Simulation summary

With DFT (r2SCAN), we obtain for a substitutional In impurity at the Cd site (InCd) in zinc-blende CdS a distance between In and its nearest neighbor S in the +1 charge state of 2.46 Å and an off-center displacement of In (charge state +1) of 0.01 Å. Calculations on a substitutional In impurity at the Mo site (InMo) in 3R-MoS2 with r²SCAN+rVV10 yield a distance between In and its nearest neighbor S in the -2 charge state of 2.54 Å, an off-center displacement of In (charge state -2) of 0.02 Å, a distance between In and its nearest neighbor S in the -3 charge state of 2.54 Å and an off-center displacement of In (charge state -3) of 0.03 Å.